Computed values

At the r2SCAN ΔSCF level, a Ga atom (neighbours O at 1.91, 1.96, 1.97, 1.98 and 2.18 Å; H at 1.76 Å; nearest metal Zn at 2.91 Å; 1.76 Å from the defect) at interstitial H (charge -1; as H on metal; nearest metals Ga at 1.8 Å, In at 1.9 Å, Zn at 3.0 Å, In at 3.4 Å and In at 3.4 Å) in amorphous mixed oxide of indium, gallium and zinc in the atomic proportions 3:1:1 (remark: not checked against measurements; a learned potential made the glass; usually not the lowest form at this charge; without the cell's charged background, about 0.2 eV higher per unit of positive charge) shows a core-level Ga 2p binding-energy shift (relative to its element's mean in the defect-free film) of -0.22 eV. According to LAK ΔSCF on r2SCAN geometries, a Ga atom (neighbours O at 1.83, 1.88 and 1.89 Å; H at 1.64 Å; nearest metal In at 3.08 Å; 1.64 Å from the defect) at an O vacancy holding two H (charge +2; as one H on metal and a hydroxyl; the missing O was bonded to 2 In and 2 Ga; nearest metals Ga at 1.7 Å, In at 2.3 Å, In at 2.4 Å, Ga at 2.6 Å and In at 3.5 Å) in amorphous mixed oxide of indium, gallium and zinc in the atomic proportions 3:2:1 (remark: not checked against measurements; a learned potential made the glass; without the cell's charged background, about 0.2 eV higher per unit of positive charge) has a core-level Ga 2p binding-energy shift (relative to its element's mean in the defect-free film) of 0.30 eV. According to HSE06 ΔSCF on r2SCAN geometries, a Ga atom (neighbours O at 1.90, 1.91, 1.92, 1.98, 2.18 and 2.28 Å; nearest metal In at 2.93 Å; 2.86 Å from the defect) at interstitial H (charge +1; as a hydroxyl; nearest metals Ga at 2.4 Å, Ga at 2.5 Å, In at 2.7 Å, Ga at 2.9 Å and Ga at 3.0 Å) in amorphous In-Ga-Zn oxide (In:Ga:Zn = 2:3:1) (remark: not checked against measurements; a learned potential made the glass; without the cell's charged background, about 0.2 eV higher per unit of positive charge) has a core-level Ga 2p binding-energy shift (relative to its element's mean in the defect-free film) of 0.25 eV. According to r2SCAN ΔSCF, a Ga atom (with a share of the trapped electrons; neighbours O at 1.85, 1.89 and 1.91 Å; nearest metal Ga at 2.39 Å; 1.63 Å from the defect) at an O vacancy holding one H (charge -1; as H on metal; the missing O was bonded to 1 In and 2 Ga; nearest metals Ga at 1.4 Å, Ga at 1.6 Å, In at 2.4 Å, Ga at 2.9 Å and Ga at 3.4 Å) in amorphous ternary oxide containing indium and gallium in a mole ratio of 1 to 5 (remark: not checked against measurements; a learned potential made the glass; metals trap two of the electrons, and in HSE06 such forms are almost never as stable as charge +1; without the cell's charged background, about 0.2 eV higher per unit of positive charge) has a core-level Ga 2p binding-energy shift (relative to its element's mean in the defect-free film) of -0.67 eV. At the HSE06 ΔSCF on r2SCAN geometries level, a Cu atom occupying a Ga lattice site (Cu_Ga) in gallium phosphide (GaP) (charge -2, atom: Ga with 4 P at 2.32 to 2.38 Å, 3.8 Å from the defect) (remark: such values missed their lab check, which had only other elements; one k-point can split like atoms by about 0.3 eV) shows a core-level Ga 2p binding-energy shift (relative to the perfect crystal) of -0.71 eV. At the PBEsol ΔSCF on HSE06 geometries level, a Ga atom (bonded to 1 H at 1.75 Å and 3 O at 1.79 to 1.83 Å; bonded to the added H; 0.5 Å into the β-Ga2O3 from the interface) at an O vacancy with added 2 H (charge +2; 2.4 Å into the β-Ga2O3 from the interface) in a stack of a-Al2O3/β-Ga2O3(-201) (remark: atoms' shifts narrowly missed their lab check; one small model of the interface; the glass has partly ordered) shows a core-level Ga 2p binding-energy shift (relative to the mean line inside the β-Ga2O3 without the defect) of 0.76 eV, an initial-state part of the Ga 2p shift (relative to the mean line inside the β-Ga2O3 without the defect) of 1.14 eV and a final-state (screening) part of the Ga 2p shift (relative to the mean line inside the β-Ga2O3 without the defect) of -0.38 eV. According to r2SCAN ΔSCF, a Ga atom (with a share of the trapped electrons; neighbours O at 1.89, 1.91 and 1.96 Å; nearest metal Ga at 2.50 Å; 1.57 Å from the defect) at an O vacancy (charge 0; the missing O was bonded to 3 Ga; nearest metals Ga at 1.6 Å, Ga at 1.6 Å, Ga at 2.9 Å, Zn at 3.7 Å and Ga at 3.7 Å) in amorphous ternary oxide containing gallium and zinc in a mole ratio of 5 to 1 (remark: not checked against measurements; a learned potential made the glass) has a core-level Ga 2p binding-energy shift (relative to its element's mean in the defect-free film) of -0.90 eV. At the r2SCAN ΔSCF level, a Ga atom (with a share of the trapped electrons; neighbours O at 1.88, 1.90 and 1.91 Å; nearest metal Ga at 2.44 Å; 2.62 Å from the defect) at an O vacancy holding one H (charge -1; as H on metal; the missing O was bonded to 1 In, 2 Ga and 1 Zn; nearest metals Ga at 1.7 Å, Zn at 2.1 Å, In at 2.3 Å, Ga at 2.6 Å and Ga at 3.4 Å) in amorphous mixed oxide of indium, gallium and zinc in the atomic proportions 1:4:1 (remark: not checked against measurements; a learned potential made the glass; metals trap two of the electrons, and in HSE06 such forms are almost never as stable as charge +1; includes a lasting rearrangement of the glass; without the cell's charged background, about 0.2 eV higher per unit of positive charge) shows a core-level Ga 2p binding-energy shift (relative to its element's mean in the defect-free film) of -0.32 eV. According to HSE06 ΔSCF on r2SCAN geometries, a Ga atom (with a share of the trapped electrons; neighbours O at 1.86, 1.90 and 1.92 Å; nearest metal Ga at 2.55 Å; 1.46 Å from the defect) at an O vacancy (charge 0; the missing O was bonded to 2 Ga and 1 Zn; nearest metals Ga at 1.5 Å, Ga at 1.5 Å, Zn at 2.1 Å, Zn at 3.0 Å and Zn at 3.4 Å) in amorphous Ga-Zn oxide (Ga:Zn = 1:5) (remark: not checked against measurements; a learned potential made the glass) has a core-level Ga 2p binding-energy shift (relative to its element's mean in the defect-free film) of -0.14 eV. At the r2SCAN ΔSCF level, a Ga atom (with a share of the trapped electrons; neighbours O at 1.95, 1.97 and 2.03 Å; nearest metal Zn at 2.41 Å; 1.56 Å from the defect) at an O vacancy (charge 0; the missing O was bonded to 2 Ga and 1 Zn; nearest metals Zn at 1.3 Å, Ga at 1.6 Å, Ga at 2.8 Å, Ga at 3.2 Å and Ga at 3.5 Å) in amorphous Ga-Zn oxide (Ga:Zn = 2:1) (remark: not checked against measurements; a learned potential made the glass; includes a lasting rearrangement of the glass) shows a core-level Ga 2p binding-energy shift (relative to its element's mean in the defect-free film) of -0.03 eV. At the r2SCAN ΔSCF level, a Ga atom (neighbours O at 1.86, 1.89, 1.93, 2.00 and 2.01 Å; nearest metal Ga at 2.76 Å; 3.6 Å from the defect) at an O vacancy (charge +2; the missing O was bonded to 3 Ga; nearest metals Ga at 1.6 Å, Ga at 2.0 Å, Ga at 2.1 Å, Ga at 3.6 Å and Ga at 3.6 Å) in Ga2O3 in the amorphous phase (remark: not checked against measurements; a learned potential made the glass; includes a lasting rearrangement of the glass; without the cell's charged background, about 0.2 eV higher per unit of positive charge) shows a core-level Ga 2p binding-energy shift (relative to its element's mean in the defect-free film) of 0.14 eV. At the r2SCAN ΔSCF level, the As-Sn pair (As_Ga–Sn_Ga) in gallium arsenide (GaAs) (charge +1, atom: Ga with 4 As at 2.44 to 2.47 Å, 4.0 Å from the defect) (remark: such values missed their lab check, which had only other elements; one k-point can split like atoms by about 0.3 eV) shows a core-level Ga 2p binding-energy shift (relative to the perfect crystal) of 0.31 eV, an initial-state part of the Ga 2p shift (relative to the perfect crystal) of 0.34 eV and a final-state (screening) part of the Ga 2p shift (relative to the perfect crystal) of -0.03 eV.